Simulation summary

formula; system; method; remark; result
amorphous indium gallium zinc oxide with an atomic ratio of In:Ga:Zn = 2:1:1; nearest metal to an H on metal at an O vacancy holding one H (charge +1); LAK ΔSCF on r2SCAN geometries; "not checked against measurements; a learned potential made the glass"; 1σ scatter in ΔE_B(Ga 2p) over 8 sites where the atom is Ga 0.24 eV
amorphous indium-gallium oxide (1:5 In:Ga); "metal with a share of the trapped electrons at interstitial H (charge -1; with two electrons trapped on metals)"; r2SCAN ΔSCF; "not checked against measurements; a learned potential made the glass; some sites may ionize in a larger cell; some sites aren't minima in HSE06; most sites include a lasting rearrangement of the glass; most sites are probably less stable than at charge +1"; 1σ scatter in ΔE_B(Ga 2p) over 35 sites where the atom is Ga 0.25 eV
amorphous gallium-zinc oxide (5:1 Ga:Zn); "nearest metal to an H on metal at an O vacancy holding one H (charge -1; with two electrons trapped on metals)"; LAK ΔSCF on r2SCAN geometries; "not checked against measurements; a learned potential made the glass; some sites include a lasting rearrangement of the glass"; 1σ scatter in ΔE_B(Ga 2p) over 21 sites where the atom is Ga 0.27 eV
amorphous gallium-zinc oxide (1:2 Ga:Zn); nearest metal to an H on metal at an O vacancy holding two H (charge +2); LAK ΔSCF on r2SCAN geometries; "not checked against measurements; a learned potential made the glass"; 1σ scatter in ΔE_B(Ga 2p) over 4 sites where the atom is Ga 0.45 eV